Calculations on an O atom (bonded to 1 In, 2 Ga and 1 Zn; 3.25 Å from the defect) at interstitial H (charge -1; as H on metal; nearest metals In at 1.8 Å, In at 2.2 Å, Zn at 2.4 Å, Ga at 3.1 Å and Ga at 3.3 Å) in amorphous InGaZnO4 with r2SCAN (remark: not checked against measurements; a learned potential made the glass; usually not the lowest form at this charge; includes a lasting rearrangement of the glass; without the cell's charged background, about 0.2 eV higher per unit of positive charge; with the core hole its sign may differ) yield an initial-state O 1s binding energy relative to the average for oxygen in the defect-free film of 0.13 eV and an initial-state chemical shift of the O 1s XPS binding energy from the same atom's defect-free value of 0.18 eV.
With r2SCAN, we obtain for an O atom (bonded to 1 Ga and 3 Zn; 3.68 Å from the defect) at interstitial H (charge -1; as a hydroxyl; nearest metals Zn at 2.3 Å, Zn at 2.4 Å, Ga at 2.6 Å, In at 2.6 Å and In at 3.0 Å) in amorphous In-Ga-Zn oxide (In:Ga:Zn = 1:3:2) (remark: not checked against measurements; a learned potential made the glass; metals trap two of the electrons, and in HSE06 such forms are almost never as stable as charge +1; without the cell's charged background, about 0.2 eV higher per unit of positive charge; with the core hole its sign may differ) an initial-state O 1s binding energy relative to the average for oxygen in the defect-free film of 0.16 eV and an initial-state chemical shift of the O 1s XPS binding energy from the same atom's defect-free value of 0.27 eV.
With r2SCAN, we obtain for an O atom (bonded to 1 In and 3 Zn; 4.00 Å from the defect) at interstitial H (charge +1; as a hydroxyl; nearest metals Zn at 2.2 Å, Zn at 2.3 Å, Zn at 2.5 Å, Zn at 2.8 Å and Zn at 2.9 Å) in In-Zn-O in the amorphous phase (In:Zn at. ratio 1:5) (remark: not checked against measurements; a learned potential made the glass; without the cell's charged background, about 0.2 eV higher per unit of positive charge; with the core hole its sign may differ) an initial-state O 1s binding energy relative to the average for oxygen in the defect-free film of 0.00 eV and an initial-state chemical shift of the O 1s XPS binding energy from the same atom's defect-free value of 0.10 eV.
With r2SCAN, we obtain for an O atom (bonded to 2 Ga and 1 Zn; 2.69 Å from the defect) at interstitial H (charge -1; as a hydroxyl; nearest metals Ga at 2.5 Å, Zn at 2.5 Å, Zn at 2.5 Å, Ga at 3.0 Å and Ga at 3.0 Å) in Ga-Zn-O in the amorphous phase (Ga:Zn at. ratio 2:1) (remark: not checked against measurements; a learned potential made the glass; metals trap two of the electrons; includes a lasting rearrangement of the glass; without the cell's charged background, about 0.2 eV higher per unit of positive charge; with the core hole its sign may differ) an initial-state O 1s binding energy relative to the average for oxygen in the defect-free film of 0.08 eV and an initial-state chemical shift of the O 1s XPS binding energy from the same atom's defect-free value of -0.03 eV.
Calculations on an O vacancy holding one H (charge +1) in In-Ga-O in the amorphous phase (In:Ga at. ratio 1:2) with r2SCAN (remark: not checked against measurements; a learned potential made the glass; without the cell's charged background, about 0.2 eV higher per unit of positive charge; with the core hole its sign may differ; some sites aren't minima in HSE06; some sites include a lasting rearrangement of the glass) yield a mean of 24 per-site averages of the initial-state O 1s XPS binding energy shift for oxygen within 4 Å of the defect, with respect to the same atoms in its absence of 0.13 eV, an initial-state chemical shift of the O 1s binding energy (average for neighbouring O atoms up to 4 Å from the defect, relative to their own defect-free values, lower end of the range over 24 sites) of -0.08 eV and an initial-state chemical shift of the O 1s binding energy (average for neighbouring O atoms up to 4 Å from the defect, relative to their own defect-free values, upper end of the range over 24 sites) of 0.29 eV.
Calculations on an O atom (bonded to 1 In, 1 Ga and 1 Zn; 2.85 Å from the defect) at an O vacancy (charge 0; the missing O was bonded to 2 Ga and 1 Zn; nearest metals Ga at 1.5 Å, Zn at 1.8 Å, In at 2.5 Å, Ga at 3.0 Å and Zn at 3.2 Å) in amorphous mixed oxide of indium, gallium and zinc in the atomic proportions 2:3:1 with r2SCAN (remark: not checked against measurements; a learned potential made the glass; with the core hole its sign may differ) yield an initial-state O 1s binding energy relative to the average for oxygen in the defect-free film of -0.39 eV and an initial-state chemical shift of the O 1s XPS binding energy from the same atom's defect-free value of -0.29 eV.
Calculations on an O atom (of a hydroxyl; neighbours Ga at 1.84 Å (which has 4 O), In at 2.10 Å (6 O); H at 0.987 Å; 0.99 Å from the defect) at interstitial H (charge -1; as a hydroxyl; nearest metals Ga at 2.2 Å, In at 2.6 Å, Ga at 2.8 Å, Ga at 2.8 Å and Ga at 3.1 Å) in In-Ga-O in the amorphous phase (In:Ga at. ratio 1:5) with r2SCAN (remark: not checked against measurements; a learned potential made the glass; metals trap two of the electrons, and in HSE06 such forms are almost never as stable as charge +1; includes a lasting rearrangement of the glass; without the cell's charged background, about 0.2 eV higher per unit of positive charge; with the core hole its sign may differ) yield an initial-state O 1s binding energy relative to the average for oxygen in the defect-free film of -0.13 eV and an initial-state chemical shift of the O 1s XPS binding energy from the same atom's defect-free value of 0.27 eV.
With r2SCAN, we obtain for an O atom (bonded to 1 In and 2 Zn; 3.44 Å from the defect) at interstitial H (charge -1; as a hydroxyl; nearest metals Ga at 2.3 Å, Ga at 2.4 Å, In at 2.8 Å, In at 2.8 Å and Zn at 2.9 Å) in amorphous mixed oxide of indium, gallium and zinc in the atomic proportions 1:1:2 (remark: not checked against measurements; a learned potential made the glass; it may ionize in a larger cell; metals trap two of the electrons, and in HSE06 such forms are almost never as stable as charge +1; includes a lasting rearrangement of the glass; without the cell's charged background, about 0.2 eV higher per unit of positive charge; with the core hole its sign may differ) an initial-state O 1s binding energy relative to the average for oxygen in the defect-free film of -0.53 eV and an initial-state chemical shift of the O 1s XPS binding energy from the same atom's defect-free value of 0.01 eV.
Calculations on an O atom (bonded to 3 In; 3.24 Å from the defect) at an O vacancy (charge 0; the missing O was bonded to 4 In; nearest metals In at 1.4 Å, In at 2.0 Å, In at 2.4 Å, In at 2.5 Å and Zn at 3.3 Å) in In-Zn-O in the amorphous phase (In:Zn at. ratio 1:1) with r2SCAN (remark: not checked against measurements; a learned potential made the glass; with the core hole its sign may differ) yield an initial-state O 1s binding energy relative to the average for oxygen in the defect-free film of 0.12 eV and an initial-state chemical shift of the O 1s XPS binding energy from the same atom's defect-free value of -0.08 eV.
Calculations on an O atom (bonded to 4 Zn; 3.69 Å from the defect) at an O vacancy holding two H (charge +2; as one H on metal and a hydroxyl; the missing O was bonded to 1 Ga and 3 Zn; nearest metals Ga at 1.7 Å, Zn at 2.3 Å, Zn at 2.8 Å, Zn at 3.0 Å and Zn at 3.4 Å) in amorphous Ga-Zn oxide (Ga:Zn = 1:2) with r2SCAN (remark: not checked against measurements; a learned potential made the glass; without the cell's charged background, about 0.2 eV higher per unit of positive charge; with the core hole its sign may differ) yield an initial-state O 1s binding energy relative to the average for oxygen in the defect-free film of 0.04 eV and an initial-state chemical shift of the O 1s XPS binding energy from the same atom's defect-free value of 0.03 eV.
Calculations on an O atom (bonded to 2 Ga; 3.51 Å from the defect) at an O vacancy holding two H (charge 0; as two H on metals; the missing O was bonded to 2 In, 1 Ga and 1 Zn; nearest metals Zn at 2.1 Å, In at 2.2 Å, Ga at 2.3 Å, In at 2.4 Å and In at 3.3 Å) in amorphous mixed oxide of indium, gallium and zinc in the atomic proportions 1:2:1 with r2SCAN (remark: not checked against measurements; a learned potential made the glass; with the core hole its sign may differ) yield an initial-state O 1s binding energy relative to the average for oxygen in the defect-free film of -0.78 eV and an initial-state chemical shift of the O 1s XPS binding energy from the same atom's defect-free value of 0.13 eV.
Calculations on an O atom (bonded to 2 In, 1 Ga and 1 Zn; 3.33 Å from the defect) at an O vacancy (charge 0; the missing O was bonded to 2 Ga and 1 Zn; nearest metals Ga at 1.5 Å, Ga at 1.7 Å, Zn at 2.1 Å, Ga at 3.2 Å and In at 3.5 Å) in amorphous mixed oxide of indium, gallium and zinc in the atomic proportions 10:1:1 with r2SCAN (remark: not checked against measurements; a learned potential made the glass; it may ionize in a larger cell; with the core hole its sign may differ) yield an initial-state O 1s binding energy relative to the average for oxygen in the defect-free film of -0.15 eV and an initial-state chemical shift of the O 1s XPS binding energy from the same atom's defect-free value of -0.09 eV.
With r2SCAN, we obtain for an O atom (bonded to 2 In and 1 Zn; 3.27 Å from the defect) at an O vacancy holding one H (charge +1; as H on metal; the missing O was bonded to 4 In; nearest metals In at 2.1 Å, In at 2.2 Å, In at 2.4 Å, In at 2.7 Å and Zn at 3.0 Å) in amorphous mixed oxide of indium, gallium and zinc in the atomic proportions 2:1:3 (remark: not checked against measurements; a learned potential made the glass; without the cell's charged background, about 0.2 eV higher per unit of positive charge; with the core hole its sign may differ) an initial-state O 1s binding energy relative to the average for oxygen in the defect-free film of -0.44 eV and an initial-state chemical shift of the O 1s XPS binding energy from the same atom's defect-free value of 0.09 eV.
Calculations on an O atom (bonded to 1 Ga and 2 Zn; 3.18 Å from the defect) at an O vacancy holding two H (charge +2; as one H on metal and a hydroxyl; the missing O was bonded to 4 Zn; nearest metals Zn at 1.9 Å, Zn at 1.9 Å, Zn at 2.3 Å, Zn at 2.9 Å and Zn at 3.1 Å) in Ga-Zn-O in the amorphous phase (Ga:Zn at. ratio 1:5) with r2SCAN (remark: not checked against measurements; a learned potential made the glass; without the cell's charged background, about 0.2 eV higher per unit of positive charge; with the core hole its sign may differ) yield an initial-state O 1s binding energy relative to the average for oxygen in the defect-free film of 0.03 eV and an initial-state chemical shift of the O 1s XPS binding energy from the same atom's defect-free value of 0.23 eV.
With r2SCAN, we obtain for an O atom (bonded to 3 In and 1 Zn; 2.65 Å from the defect) at an O vacancy holding two H (charge 0; as two H on metals; the missing O was bonded to 3 In; nearest metals In at 2.1 Å, In at 2.2 Å, In at 2.2 Å, In at 3.0 Å and In at 3.4 Å) in amorphous In-Ga-Zn oxide (In:Ga:Zn = 4:1:1) (remark: not checked against measurements; a learned potential made the glass; with the core hole its sign may differ) an initial-state O 1s binding energy relative to the average for oxygen in the defect-free film of 0.62 eV and an initial-state chemical shift of the O 1s XPS binding energy from the same atom's defect-free value of 0.21 eV.
Calculations on an O atom (bonded to 2 In and 1 Ga; 2.69 Å from the defect) at an O vacancy holding one H (charge +1; as H on metal; the missing O was bonded to 3 In; nearest metals In at 2.0 Å, In at 2.5 Å, In at 3.2 Å, In at 3.3 Å and Ga at 3.5 Å) in amorphous mixed oxide of indium, gallium and zinc in the atomic proportions 3:2:1 with r2SCAN (remark: not checked against measurements; a learned potential made the glass; without the cell's charged background, about 0.2 eV higher per unit of positive charge; with the core hole its sign may differ) yield an initial-state O 1s binding energy relative to the average for oxygen in the defect-free film of 0.32 eV and an initial-state chemical shift of the O 1s XPS binding energy from the same atom's defect-free value of 0.34 eV.
With r2SCAN, we obtain for an O atom (bonded to 3 Ga; 3.60 Å from the defect) at interstitial H (charge -1; as a hydroxyl; nearest metals Ga at 2.3 Å, Ga at 2.5 Å, Ga at 2.7 Å, Ga at 2.8 Å and Ga at 3.0 Å) in a-Ga2O3 (remark: not checked against measurements; a learned potential made the glass; metals trap two of the electrons; includes a lasting rearrangement of the glass; without the cell's charged background, about 0.2 eV higher per unit of positive charge; with the core hole its sign may differ) an initial-state O 1s binding energy relative to the average for oxygen in the defect-free film of -0.07 eV and an initial-state chemical shift of the O 1s XPS binding energy from the same atom's defect-free value of 0.04 eV.
With r2SCAN, we obtain for an O atom (bonded to 2 Ga and 1 Zn; 3.25 Å from the defect) at an O vacancy (charge +2; the missing O was bonded to 3 Ga; nearest metals Ga at 2.2 Å, Ga at 2.3 Å, Ga at 2.4 Å, Ga at 2.9 Å and Ga at 3.3 Å) in amorphous Ga-Zn oxide (Ga:Zn = 5:1) (remark: not checked against measurements; a learned potential made the glass; without the cell's charged background, about 0.2 eV higher per unit of positive charge; with the core hole its sign may differ) an initial-state O 1s binding energy relative to the average for oxygen in the defect-free film of -0.14 eV and an initial-state chemical shift of the O 1s XPS binding energy from the same atom's defect-free value of 0.37 eV.
With r2SCAN, we obtain for an O atom (bonded to 1 In and 2 Zn; 3.62 Å from the defect) at an O vacancy with one H 2.1 Å away (charge -1; as H on metal; the missing O was bonded to 1 Ga and 2 Zn; the metals nearest to the vacant site are Ga at 1.5 Å, Zn at 1.6 Å, Zn at 1.9 Å, Ga at 3.3 Å and Zn at 3.4 Å) in amorphous mixed oxide of indium, gallium and zinc in the atomic proportions 1:1:4 (remark: not checked against measurements; a learned potential made the glass; it may ionize in a larger cell; metals trap two of the electrons, and in HSE06 such forms are almost never as stable as charge +1; without the cell's charged background, about 0.2 eV higher per unit of positive charge; with the core hole its sign may differ) an initial-state O 1s binding energy relative to the average for oxygen in the defect-free film of -0.64 eV and an initial-state chemical shift of the O 1s XPS binding energy from the same atom's defect-free value of -0.02 eV.
Calculations on an O atom (bonded to 2 In and 2 Zn; 3.92 Å from the defect) at an O vacancy holding one H (charge +1; as H on metal; the missing O was bonded to 2 In and 2 Zn; nearest metals Zn at 1.9 Å, In at 2.0 Å, Zn at 2.3 Å, In at 2.4 Å and Zn at 3.3 Å) in In-Zn-O in the amorphous phase (In:Zn at. ratio 1:2) with r2SCAN (remark: not checked against measurements; a learned potential made the glass; without the cell's charged background, about 0.2 eV higher per unit of positive charge; with the core hole its sign may differ) yield an initial-state O 1s binding energy relative to the average for oxygen in the defect-free film of -0.26 eV and an initial-state chemical shift of the O 1s XPS binding energy from the same atom's defect-free value of -0.11 eV.
With r2SCAN, we obtain for an O atom (bonded to 2 In and 2 Zn; 2.92 Å from the defect) at an O vacancy (charge +2; the missing O was bonded to 2 In, 1 Ga and 1 Zn; nearest metals Zn at 2.0 Å, Ga at 2.5 Å, In at 2.6 Å, In at 2.7 Å and Ga at 2.8 Å) in amorphous mixed oxide of indium, gallium and zinc in the atomic proportions 2:1:2 (remark: not checked against measurements; a learned potential made the glass; without the cell's charged background, about 0.2 eV higher per unit of positive charge; with the core hole its sign may differ) an initial-state O 1s binding energy relative to the average for oxygen in the defect-free film of 0.18 eV and an initial-state chemical shift of the O 1s XPS binding energy from the same atom's defect-free value of 0.23 eV.
With r2SCAN, we obtain for an O atom (bonded to 4 In; 3.84 Å from the defect) at an O vacancy holding two H (charge +2; as one H on metal and a hydroxyl; the missing O was bonded to 3 In and 1 Zn; nearest metals In at 2.1 Å, In at 2.1 Å, In at 2.6 Å, Zn at 2.9 Å and In at 3.2 Å) in In-Zn-O in the amorphous phase (In:Zn at. ratio 2:1) (remark: not checked against measurements; a learned potential made the glass; without the cell's charged background, about 0.2 eV higher per unit of positive charge; with the core hole its sign may differ) an initial-state O 1s binding energy relative to the average for oxygen in the defect-free film of 0.32 eV and an initial-state chemical shift of the O 1s XPS binding energy from the same atom's defect-free value of -0.02 eV.
With r2SCAN, we obtain for an O atom (bonded to 1 In, 1 Ga and 1 Zn; 2.77 Å from the defect) at interstitial H (charge +1; as a hydroxyl; nearest metals Ga at 2.3 Å, Zn at 2.3 Å, Ga at 2.4 Å, Ga at 2.5 Å and In at 2.8 Å) in amorphous mixed oxide of indium, gallium and zinc in the atomic proportions 1:4:1 (remark: not checked against measurements; a learned potential made the glass; without the cell's charged background, about 0.2 eV higher per unit of positive charge; with the core hole its sign may differ) an initial-state O 1s binding energy relative to the average for oxygen in the defect-free film of -0.41 eV and an initial-state chemical shift of the O 1s XPS binding energy from the same atom's defect-free value of 0.21 eV.
With r2SCAN, we obtain for an O atom (bonded to 4 Zn; 3.71 Å from the defect) at interstitial H (charge -1; as a hydroxyl; nearest metals Zn at 2.3 Å, Zn at 2.5 Å, Zn at 2.7 Å, In at 2.7 Å and In at 2.7 Å) in In-Zn-O in the amorphous phase (In:Zn at. ratio 1:3) (remark: not checked against measurements; a learned potential made the glass; it may ionize in a larger cell; metals trap two of the electrons, and in HSE06 such forms are almost never as stable as charge +1; without the cell's charged background, about 0.2 eV higher per unit of positive charge; with the core hole its sign may differ) an initial-state O 1s binding energy relative to the average for oxygen in the defect-free film of -0.60 eV and an initial-state chemical shift of the O 1s XPS binding energy from the same atom's defect-free value of -0.12 eV.
Calculations on an O atom (bonded to 2 In and 2 Ga; 3.90 Å from the defect) at an O vacancy holding one H (charge +1; as H on metal; the missing O was bonded to 3 In; nearest metals In at 2.0 Å, In at 2.1 Å, In at 2.3 Å, Zn at 2.8 Å and Ga at 3.3 Å) in amorphous mixed oxide of indium, gallium and zinc in the atomic proportions 3:1:1 with r2SCAN (remark: not checked against measurements; a learned potential made the glass; includes a lasting rearrangement of the glass; without the cell's charged background, about 0.2 eV higher per unit of positive charge; with the core hole its sign may differ) yield an initial-state O 1s binding energy relative to the average for oxygen in the defect-free film of 0.14 eV and an initial-state chemical shift of the O 1s XPS binding energy from the same atom's defect-free value of -0.12 eV.
With r2SCAN, we obtain for an O atom (bonded to 2 In and 1 Ga; 2.82 Å from the defect) at an O vacancy holding one H (charge +1; as H on metal; the missing O was bonded to 4 In; nearest metals In at 2.0 Å, In at 2.2 Å, In at 2.4 Å, In at 2.6 Å and In at 3.3 Å) in In-Ga-O in the amorphous phase (In:Ga at. ratio 3:1) (remark: not checked against measurements; a learned potential made the glass; without the cell's charged background, about 0.2 eV higher per unit of positive charge; with the core hole its sign may differ) an initial-state O 1s binding energy relative to the average for oxygen in the defect-free film of 0.33 eV and an initial-state chemical shift of the O 1s XPS binding energy from the same atom's defect-free value of 0.31 eV.
With r2SCAN, we obtain for an O atom (bonded to 2 In and 1 Ga; 3.60 Å from the defect) at an O vacancy with one H 3.7 Å away (charge -1; as H on metal; the missing O was bonded to 1 In, 1 Ga and 2 Zn; the metals nearest to the vacant site are Zn at 1.6 Å, In at 2.0 Å, In at 2.2 Å, Zn at 2.3 Å and Ga at 3.0 Å) in amorphous mixed oxide of indium, gallium and zinc in the atomic proportions 4:2:3 (remark: not checked against measurements; a learned potential made the glass; it may ionize in a larger cell; metals trap two of the electrons, and in HSE06 such forms are almost never as stable as charge +1; without the cell's charged background, about 0.2 eV higher per unit of positive charge; with the core hole its sign may differ) an initial-state O 1s binding energy relative to the average for oxygen in the defect-free film of 0.36 eV and an initial-state chemical shift of the O 1s XPS binding energy from the same atom's defect-free value of -0.04 eV.
Calculations on an O atom (bonded to 4 In; 3.49 Å from the defect) at an O vacancy with one H 2.1 Å away (charge -1; as H on metal; the missing O was bonded to 3 In; the metals nearest to the vacant site are In at 1.7 Å, In at 1.8 Å, In at 2.2 Å, In at 3.6 Å and In at 3.9 Å) in amorphous In-Zn oxide (In:Zn = 5:1) with r2SCAN (remark: not checked against measurements; a learned potential made the glass; the structure isn't a minimum in HSE06; metals trap two of the electrons, and in HSE06 such forms are almost never as stable as charge +1; without the cell's charged background, about 0.2 eV higher per unit of positive charge; with the core hole its sign may differ) yield an initial-state O 1s binding energy relative to the average for oxygen in the defect-free film of 0.10 eV and an initial-state chemical shift of the O 1s XPS binding energy from the same atom's defect-free value of -0.16 eV.
With r2SCAN, we obtain for an O atom (bonded to 3 In and 1 Ga; 3.65 Å from the defect) at an O vacancy holding one H (charge +1; as H on metal; the missing O was bonded to 4 In; nearest metals In at 2.0 Å, In at 2.3 Å, In at 2.4 Å, In at 2.5 Å and In at 3.3 Å) in In-Ga-O in the amorphous phase (In:Ga at. ratio 2:1) (remark: not checked against measurements; a learned potential made the glass; includes a lasting rearrangement of the glass; without the cell's charged background, about 0.2 eV higher per unit of positive charge; with the core hole its sign may differ) an initial-state O 1s binding energy relative to the average for oxygen in the defect-free film of 0.05 eV and an initial-state chemical shift of the O 1s XPS binding energy from the same atom's defect-free value of 0.01 eV.
With r2SCAN, we obtain for an O atom (bonded to 4 In; to 3 In without the defect; 3.73 Å from the defect) at interstitial H (charge -1; as a hydroxyl; nearest metals Ga at 2.4 Å, In at 2.5 Å, In at 2.6 Å, Ga at 2.6 Å and Ga at 2.8 Å) in In-Ga-O in the amorphous phase (In:Ga at. ratio 1:1) (remark: not checked against measurements; a learned potential made the glass; it may ionize in a larger cell; metals trap two of the electrons, and in HSE06 such forms are almost never as stable as charge +1; includes a lasting rearrangement of the glass; without the cell's charged background, about 0.2 eV higher per unit of positive charge; with the core hole its sign may differ) an initial-state O 1s binding energy relative to the average for oxygen in the defect-free film of -0.38 eV and an initial-state chemical shift of the O 1s XPS binding energy from the same atom's defect-free value of 0.07 eV.
Calculations on an O atom (bonded to 1 Ga and 3 Zn; 3.16 Å from the defect) at interstitial H (charge -1; as a hydroxyl; nearest metals Zn at 2.2 Å, Zn at 2.4 Å, Ga at 2.4 Å, Zn at 2.7 Å and Zn at 2.8 Å) in amorphous mixed oxide of indium, gallium and zinc in the atomic proportions 1:3:6 with r2SCAN (remark: not checked against measurements; a learned potential made the glass; metals trap two of the electrons, and in HSE06 such forms are almost never as stable as charge +1; includes a lasting rearrangement of the glass; without the cell's charged background, about 0.2 eV higher per unit of positive charge; with the core hole its sign may differ) yield an initial-state O 1s binding energy relative to the average for oxygen in the defect-free film of 0.23 eV and an initial-state chemical shift of the O 1s XPS binding energy from the same atom's defect-free value of 0.13 eV.
Calculations on an O atom (bonded to 2 In and 1 Ga; 3.93 Å from the defect) at interstitial H (charge +1; as a hydroxyl; nearest metals Zn at 2.4 Å, Zn at 2.5 Å, Zn at 2.7 Å, Zn at 2.8 Å and Ga at 3.1 Å) in amorphous mixed oxide of indium, gallium and zinc in the atomic proportions 3:1:2 with r2SCAN (remark: not checked against measurements; a learned potential made the glass; without the cell's charged background, about 0.2 eV higher per unit of positive charge; with the core hole its sign may differ) yield an initial-state O 1s binding energy relative to the average for oxygen in the defect-free film of -0.23 eV and an initial-state chemical shift of the O 1s XPS binding energy from the same atom's defect-free value of 0.06 eV.